Simulation summary

(101) surface of α-cristobalite SiO2 with OCH3 at a coverage of 4.9 nm⁻², surface O atom (bonded to C and Si, and to Al of the adsorbate; 0.9 Å below the adsorbate-free surface's top heavy atom) beside reacted AlMe2Cl (split into CH3AlCl (on O) and C2H6 (with CH3 from the slab, with no bond to the surface)), θ = 0.61 nm⁻² by r2SCAN ΔSCF on r2SCAN+rVV10 geometries (remark: its lab check passed, but had no case like this; other products may be lower) => core-level O 1s binding energy (from the vacuum level of the adsorbate-free surface, calibrated to one measured line) 538.47 eV, core-level O 1s binding-energy shift (relative to the substrate's own line) 1.62 eV, initial-state part of the O 1s shift (relative to the substrate's own line) 1.65 eV, final-state (screening) part of the O 1s shift (relative to the substrate's own line) -0.03 eV
surface-hydroxylated m-HfO2(001) (7.6 OH_br/nm²), O atom (in CHO2; bonded to C; accepting 2 H bonds from O) of reacted HCOOH (split into CHO2 (on Hf) and H (on O)), θ = 0.95 nm⁻² by HSE06 ΔSCF on r2SCAN+rVV10 geometries (remark: its lab check passed, but had no case like this; other products may be lower) => core-level O 1s binding energy (from the vacuum level of the adsorbate-free surface, calibrated to one measured line) 536.95 eV, core-level O 1s binding-energy shift (relative to the substrate's own line) 1.64 eV